Simulation summary

GW (G₀W₀@HSE06) predicts that rock-salt ZnO in Fm-3m has a calculated band gap of 3.0 eV. As measured, ZnO (P63mc) has a band gap of 3.2 eV (300 K).
HSE06 gives AlAs$_5$Ga$_4$ in I$\bar{4}$m2, #119 a density of 4.925 g/cm³, a mean distance to the nearest neighbour of 2.460 Å, a lattice constant a of 4.019 Å, a lattice constant c of 28.41 Å and a mean distance from the Al site to its 4 nearest neighbours of 2.458 Å.
OFR2 gives Ga$_3$Zn in I4/mmm, #139 (remark: doubtful: it includes the strain energy of another functional's geometry) a formation energy of 0.1 eV/atom.
HSE06 gives ZrRh2 in P63/mmc a formation energy of -1.0 eV/atom.
SG4 predicts that Se$_4$V in P4/mcc, #124 has an elastic constant C33 of 128.3 GPa, an elastic constant C44 of 21.48 GPa, a Poisson's ratio (Hill average) of 0.244, a longitudinal speed of sound in a polycrystal of 4.166 km/s, a transverse speed of sound in a polycrystal of 2.425 km/s and an elastic Debye temperature of 294.2 K.
r2SCANh predicts that BaBiO$_6$SrTa in R3, #146 has a calculated band gap of 3.7 eV.
PBEsol gives Co$_2$Ge$_3$PtTi$_3$ in R32, #155 a volume of 14 Å³/atom.
SevenNet-l3i5 (machine-learned potential) predicts that Ir$_4$N in Pm$\bar{3}$m, #221 has a formation energy of 0.7 eV/atom.